| Formula | Space group | Case | Theory | Result | measured |
|---|---|---|---|---|---|
| monoclinic Ti$_4$Si$_3$Ge | P2/m | under uniaxial strain of -1.5% in the [100] direction | DFT-PBE | lattice constant a 4.299 Å; lattice constant b 3.668 Å; lattice constant c 7.621 Å; density 4.824 g/cm³; mean distance to the nearest neighbour 2.631 Å; shortest distance from Si to its first shell of neighbours 2.607 Å | - |
| rhombohedral NaLiAs$_2$F$_{12}$ | R$\bar{3}$m | under 1.5 GPa | DFT-PBE | lattice constant a 5.448 Å; lattice constant c 27.63 Å; density 2.861 g/cm³; mean distance to the nearest neighbour 1.811 Å; shortest distance from F to its first shell of neighbours 1.763 Å; longest distance from F to its first shell of neighbours 1.766 Å | - |
| monoclinic NiPt | P2 | under uniaxial strain of +1.6% in the [001] direction | DFT-PBE | lattice constant a 4.583 Å; lattice constant b 5.345 Å; lattice constant c 4.704 Å; density 15.52 g/cm³; mean distance to the nearest neighbour 2.615 Å; shortest distance from Ni to its first shell of neighbours 2.597 Å | - |
| trigonal Ga$_3$Al$_3$P$_5$As | P3m1 | +0.5% (0001) biaxial strain | DFT-PBEsol | lattice constant a 3.889 Å; lattice constant c 19.09 Å; density 3.452 g/cm³; mean distance to the nearest neighbour 2.376 Å; shortest distance from Al to its first shell of neighbours 2.374 Å; longest distance from Al to its first shell of neighbours 2.414 Å | - |
| orthorhombic MnFePtCo$_5$ | Pmmm | under uniaxial strain of +1% in the [010] direction | DFT-PBE | lattice constant a 3.591 Å; lattice constant b 5.176 Å; lattice constant c 5.158 Å; density 10.40 g/cm³; mean distance to the nearest neighbour 2.493 Å; shortest distance from Pt to its first shell of neighbours 2.579 Å | - |
| tetragonal Hf$_2$SnSiO$_8$ | I$\bar{4}$m2 | - | DFT-PBEsol | lattice constant a 6.703 Å; lattice constant c 6.365 Å; density 7.337 g/cm³; mean distance to the nearest neighbour 1.839 Å | - |
| monoclinic Na$_2$CoAlO$_4$ | C2/m | under uniaxial strain of -2.4% in the [001] direction | DFT-PBEsol | lattice constant a 10.65 Å; lattice constant b 2.894 Å; lattice constant c 4.845 Å; density 4.399 g/cm³; mean distance to the nearest neighbour 2.009 Å; shortest distance from Co to its first shell of neighbours 1.930 Å | - |
| Sn4GeSi3 | Pmm2 | - | DFT (r2SCAN) | lattice constant a 4.242 Å; lattice constant b 4.278 Å; lattice constant c 12.10 Å; density 4.777 g/cm³; mean distance to the nearest neighbour 2.571 Å; shortest distance from Sn to its first shell of neighbours 2.600 Å | - |
| orthorhombic W$_3$Ge$_2$Si$_4$ | Fmm2 | - | DFT-PBEsol | lattice constant a 4.584 Å; lattice constant b 13.75 Å; lattice constant c 7.948 Å; density 10.72 g/cm³; mean distance to the nearest neighbour 2.607 Å; shortest distance from W to its first shell of neighbours 2.594 Å | - |
| 2H-SiC | P6$_3$mc | -1.5% (0001) biaxial strain | DFT-PBEsol | lattice constant a 3.029 Å; lattice constant c 5.063 Å; density 3.309 g/cm³; mean distance to the nearest neighbour 1.862 Å; shortest distance from C to its first shell of neighbours 1.862 Å; longest distance from C to its first shell of neighbours 1.892 Å | unstrained SiC (2H wurtzite, P63mc): density 3.2 g/cm³ (single crystal, X-ray density, X-ray diffraction); unstrained SiC (α, hexagonal, P63mc): a = 3.082, c = 5.039 Å |
| delta-WN | - | -1.5% (11$\bar{2}$0) biaxial strain | DFT-PBEsol | lattice constant a 2.823 Å; lattice constant c 2.835 Å; density 16.57 g/cm³; mean distance to the nearest neighbour 2.158 Å; shortest distance from W to its first shell of neighbours 2.158 Å; longest distance from W to its first shell of neighbours 2.173 Å | WN (hexagonal, WC type (Bh), P-6m2): a = 2.893, c = 2.826 Å (possibly oxygen-containing); unstrained WN (hexagonal, P-6m2): density 15940 kg/m³, or 15.94 g/cm³ |
| monoclinic ZrSnS$_2$Se$_2$ | C2 | under uniaxial strain of -1.5% in the [010] direction | DFT-PBE | lattice constant a 8.723 Å; lattice constant b 10.38 Å; lattice constant c 6.133 Å; density 3.598 g/cm³; mean distance to the nearest neighbour 2.467 Å; shortest distance from Se to its first shell of neighbours 2.553 Å | - |
| vacancy-ordered double perovskite Rb2TeCl6 | Fm-3m | - | DFT-PBE | lattice constant a 10.52 Å; density 2.915 g/cm³; mean distance to the nearest neighbour 2.818 Å | a = 10.233 Å (K2PtCl6 type, single crystal, Weissenberg and precession X-ray), density 3.144 g/cm³ (K2PtCl6 type, 298 K, under toluene, pycnometry) |
| orthorhombic Al$_4$PAs$_3$ | Amm2 | +1.5% (001) biaxial strain | DFT-PBE | lattice constant a 4.077 Å; lattice constant b 8.152 Å; lattice constant c 11.19 Å; density 3.249 g/cm³; mean distance to the nearest neighbour 2.451 Å; shortest distance from Al to its first shell of neighbours 2.423 Å | - |
| B1 PbTe | - | - | DFT-PBEsol | lattice constant a 6.445 Å; density 8.308 g/cm³; mean distance to the nearest neighbour 3.222 Å | a = 6.452 Å (300 K), density 8.219 g/cm³ (NaCl-type) |
| orthorhombic FeCo$_2$B | Pnma | - | DFT-PBEsol | lattice constant a 5.200 Å; lattice constant b 6.483 Å; lattice constant c 4.346 Å; density 8.365 g/cm³; mean distance to the nearest neighbour 2.035 Å | - |
| monoclinic Ga$_5$AlP$_5$As | Cm | -0.5% (001) biaxial strain | DFT (LDA) | lattice constant a 12.88 Å; lattice constant b 3.812 Å; lattice constant c 10.94 Å; density 4.159 g/cm³; mean distance to the nearest neighbour 2.293 Å; shortest distance from Al to its first shell of neighbours 2.368 Å | - |
| monoclinic CoPt$_4$Pd$_3$Si$_8$ | Pm | under uniaxial strain of +2.4% in the [100] direction | DFT (r2SCAN) | lattice constant a 5.653 Å; lattice constant b 3.474 Å; lattice constant c 11.93 Å; density 9.807 g/cm³; mean distance to the nearest neighbour 2.388 Å; shortest distance from Si to its first shell of neighbours 2.306 Å | - |
| tetragonal Hf$_2$ZrTiO$_8$ | P$\bar{4}$2m | - | DFT-PBE | lattice constant a 5.079 Å; lattice constant c 5.092 Å; density 7.890 g/cm³; mean distance to the nearest neighbour 2.005 Å | - |
| tetragonal Al$_2$AsSb | P$\bar{4}$m2 | - | DFT-PBEsol | lattice constant a 4.190 Å; lattice constant c 5.927 Å; density 4.000 g/cm³; mean distance to the nearest neighbour 2.535 Å | - |
| cubic Cr | Im$\bar{3}$m | - | DFT-PBEsol | lattice constant a 2.816 Å; density 7.734 g/cm³; mean distance to the nearest neighbour 2.439 Å; shortest distance from Cr to another atom 2.439 Å | a = 2.884 Å (synthetic), density 7.2 g/cm³ (bcc) |
| orthorhombic BaCaTi$_2$O$_6$ | Imm2 | under uniaxial strain of -1% in the [100] direction | DFT-PBE | lattice constant a 5.573 Å; lattice constant b 7.861 Å; lattice constant c 5.766 Å; density 4.854 g/cm³; mean distance to the nearest neighbour 2.015 Å; shortest distance from Ti to its first shell of neighbours 1.849 Å | - |
| gamma-CuBr | F-43m | - | DFT-PBE | lattice constant a 5.745 Å; density 5.024 g/cm³; mean distance to the nearest neighbour 2.488 Å | a = 5.69 Å (γ, cubic), density 5.137 g/cm³ (γ, 289 K, pycnometry) |
| rhombohedral In$_2$PAs | R3m | +3% (0001) biaxial strain | DFT-PBEsol | lattice constant a 4.358 Å; lattice constant c 81.48 Å; density 4.988 g/cm³; mean distance to the nearest neighbour 2.594 Å; shortest distance from P to its first shell of neighbours 2.554 Å; longest distance from P to its first shell of neighbours 2.625 Å | - |